Simulation summary

According to ωB97M-V/SMD//B3LYP-D4, wet-chemical scission of the organosilicate low-k model compound Si(CH₃)(OH)₂–OSi(OH)₃ at its Si–O bond by HF₂⁻ plus NH₄⁺ in aqueous medium (microsolvated by 3 additional H2O, c(preassociated etchant) = 1 mol/L, associative path) (remark: this method missed its lab check) has a free energy of the pre-reaction complex with respect to the isolated reactants at 25 °C of 2.3 kJ mol⁻¹, a relative Gibbs free energy of TS1 (Si-F bond forming and 2 H transfers, 25 °C, separated reactants set to zero) of 55.7 kJ mol⁻¹, a Gibbs energy change from the separated reactants to the first intermediate (adduct) at 25 °C of 26.3 kJ mol⁻¹, a TS2 free energy referenced to the free reactants (H-transfer step, T = 25 °C) of 48.2 kJ mol⁻¹, a free energy of intermediate 2 (an adduct) with respect to the isolated reactants at 25 °C of 41.7 kJ mol⁻¹ and a TS3 free energy referenced to the free reactants (H transfer, 25 °C) of 50.9 kJ mol⁻¹.
At the transition-state theory on r2SCAN+rVV10 with PBEsol's prefactor level, a lone Pt ad-atom on V(110) (remark: this method missed its lab check on barriers; the slab's magnetism may be an artefact) shows a single-path hopping rate in the most favorable direction at 25 °C of 8800 s⁻¹, a single-path hopping rate in the most favorable direction at 100 °C of 390000 s⁻¹, a single-path hopping rate in the most favorable direction at 250 °C of 2.9e+07 s⁻¹ and a single-path hopping rate in the most favorable direction at 400 °C of 3.2e+08 s⁻¹.